We ran PET-OMAD-S (machine-learned potential) on tetragonal Pt$_2$NbIn (space group P4/mmm) and found that its bulk modulus B$_0$ is 172 GPa.
When Pb2ZrO6 (space group P-3m1) is calculated with MACE-MPA-0 (machine-learned potential), the bulk modulus B$_0$ is 86 GPa.
We ran DFT-PBEsol on Fr3HBr2 (space group P-3m1) (on the lattice of Fr3HCl2) and found that its bulk modulus B$_0$ is 15 GPa.
We ran SevenNet-0 (machine-learned potential) on Ni4CoAl5 (space group P4/mmm) and found that its bulk modulus B$_0$ is 172 GPa.
When orthorhombic NiNb$_2$ (space group Fmmm) (cell parameters taken from Nb$_2$Pd) is calculated with DFT-HSE06, the bulk modulus B$_0$ is 133 GPa.
We ran SevenNet-l3i5 (machine-learned potential) on orthorhombic Sc$_4$AsSe$_3$ (space group Cmmm) and found that its bulk modulus B$_0$ is 87 GPa.
When monoclinic Sc$_3$AsS$_3$ (space group P2$_1$/m) is calculated with PET-MAD-S 1.6 (machine-learned potential), the bulk modulus B$_0$ is 79 GPa.
We ran PET-MAD-S 1.6 (machine-learned potential) on In5P3As2 (space group C2) and found that its bulk modulus B$_0$ is 61 GPa.
When tetragonal AlZn$_2$Hf$_5$ (space group I4/mmm) is calculated with DFT-r2SCAN, the bulk modulus B$_0$ is 113 GPa.
We ran PET-MAD-S 1.6+D3(BJ) (machine-learned potential) on HgCd3S3Te (space group P3m1) and found that its bulk modulus B$_0$ is 54 GPa.
We ran DFT-r2SCAN on hexagonal AlPtMn (space group P6$_3$/mmc) and found that its bulk modulus B$_0$ is 155 GPa.
When orthorhombic HgZn$_2$MgSe$_4$ (space group Aem2) is calculated with PET-OMAD-S (machine-learned potential), the bulk modulus B$_0$ is 54 GPa.
When In2GaAl2N5 (space group I-4m2) is calculated with PET-OMAD-S (machine-learned potential), the bulk modulus B$_0$ is 164 GPa.
We ran HSEsol on tetragonal ZnNi$_2$Hf (space group P4/mmm) and found that its bulk modulus B$_0$ is 161 GPa.
When trigonal Ti2SiCrC4 (space group P3m1) (on the lattice of Ti2SiMoC4) is calculated with MACE-MPA-0 (machine-learned potential), the bulk modulus B$_0$ is 107 GPa.
We ran PET-OMat-S+D3(BJ) (machine-learned potential) on orthorhombic Ag$_2$SiSeTe$_2$ (space group Cmc2$_1$) and found that its bulk modulus B$_0$ is 43 GPa.